compound  space group  method  net magnetic moment μ [μB/atom]
orthorhombic Np(PO4)F2  Pmmn, No. 59  r2SCAN+rVV10  0.25
AcPuPO2  Cmcm  DFT-r2SCAN  0.00
UBr4F  I4/m  r2SCAN+rVV10  0.00
monoclinic Tl3Ac2NpSe6  C2/m, No. 12  r2SCAN+rVV10  0.00
orthorhombic La5Al2Ge2  Cmce, No. 64  DFT-r2SCAN  0.00
monoclinic K2LiU2S6  C2/m, No. 12  r2SCAN+rVV10  0.27
rhombohedral Cu2OsCl6  R-3, No. 148  r2SCAN+rVV10  0.00
triclinic BaMnSn2F8  P-1, No. 2  r2SCAN+U+rVV10  0.00